With SevenNet-0 (machine-learned potential), we obtain for a (001) slab of PdNi (space group Pmmn) (10.8 Å film) a γ_surf of 1.43 J/m². With PBE, we obtain for a (100) slab of titanium orthosilicate (TiSiO4) (space group Cmmm) (12.6 Å film) a γ_surf of 0.56 J/m².